With PBE, we obtain for Zr2AuSe4 in Fd-3m (remark: doubtful) a DOS within ~0.4 eV of EF of 0.403 states/eV per atom.
With HSE06@PBE, we obtain for the (010) surface of HfZrO4 in Pmmn (3.6 Å film) a calculated lowest direct band-gap energy E_dir of 5.591 eV.
With r²SCAN, we obtain for Na3SbSe2S2 in Fmm2 a Γ-point frequency of the computational cell's topmost phonon branch of 381.0 cm-1.
Calculations on the (010) surface of TaTiO4 in Cmmm (film 3.4 angstroms in thickness) with LDA yield a DOS within ~0.2 eV of EF of 0.392 states/eV per atom, a DOS spin polarization near EF of 99.53 % and a largest local spin magnetic moment μ_spin of 0.999 Bohr magnetons.